At the LAK on r²SCAN geometries level, a Zn atom (neighbours O at 1.91, 1.98, 2.01 and 2.09 Å; nearest metal Zn at 3.11 Å; 2.3 Å from the defect) at an O vacancy (charge +2; the missing O was bonded to 2 In and 1 Zn; nearest metals In at 2.0 Å, In at 2.1 Å, Zn at 2.3 Å, Ga at 3.1 Å and Zn at 3.2 Å) in low-density a-InGaZnO4 model with ρ = 5.24 g·cm⁻³ (remark: such values missed their lab check; a learned potential made the glass; includes a lasting rearrangement of the glass) shows a C_Q (e²qQ/h) of ⁶⁷Zn of 20.0 MHz and an asymmetry parameter of the nuclear quadrupole interaction of 0.58.